Within r²SCAN+U, Mg2CrTa2O8 in P-1 is found to have an energy of formation of -3.0 eV per atom.